Computed values

| crystal | system | functional | remark | highest hydrogen mode frequency, harmonic [cm-1] | H Bader charge [e] |
|---|---|---|---|---|---|
| a-InGaZnO4:H_i | q = -1, d(H–Zn) = 1.62 Å, d(H–Ga) = 1.83 Å, d_min(H···O) = 2.48 Å | DFT (r2SCAN) | a learned potential made the glass; this method's wavenumbers just missed their lab check | 1598 | -0.46 |